Computed values

TiHfCN [P-6m2] / LDA / calculated electronic band gap 0.00 eV
InSnSb [P63mc], -1.2% uniaxial strain along [0001] / HSEsol+SOC / mean atomic volume 28.3 Å³/atom
Ti2ZnN [R-3m] / PBEsol / density of states N(E) averaged over approximately E<sub>F</sub> ± 0.2 eV 0.690 states/eV per atom / ⟨v<sub>F</sub>⟩ 2.815 10⁵ m/s / G<sub>H</sub> 77.21 GPa / modulus of elasticity (Hill average) 197.8 GPa / single-crystal elastic constant C11 297.5 GPa / single-crystal elastic constant C12 52.25 GPa
Mn<sub>2</sub>SrSb<sub>2</sub> [P-3m1], -2% biaxial strain in the (0001) plane / r2SCAN (remark: not the ground state; doubtful: it relaxed to a cell whose proportions differ from the given one's by over 8%) / net spin moment 1.97 μ_B/atom